Calculated properties

## LiScSn2 in P4/mmm
r²SCAN results
net magnetic moment μ: 0.00 Bohr magnetons per atom

## AlI3Te6 in No. 167
r2SCAN+D4 results
absolute VBM offset between spin channels: 0.00 eV

## BaN2Th in No. 194, temperature: 300
GGA-PBEsol results
lattice thermal conductivity along the most conductive direction at room temperature from the Boltzmann transport equation with PBEsol: 4.70 W m-1 K-1
lattice thermal conductivity along the least conductive direction at room temperature (BTE, PBEsol): 3.60 W m-1 K-1
lattice thermal conductivity anisotropy κ_max/κ_min at room temperature (PBEsol, BTE): 1.31
PBEsol-BTE mean phonon thermal conductivity at room temperature neglecting phonon-isotope scattering: 4.35 W m-1 K-1
average phonon broadening relative to frequency (PBEsol, T = 300 K): 4.3 %
MFP above which phonons contribute half of κ_L at room temperature from the Boltzmann transport equation with PBEsol: 12.5 nm

## Cd5Si5Sb2As8 in I-4
r²SCAN results
electron band mass: 0.08 m₀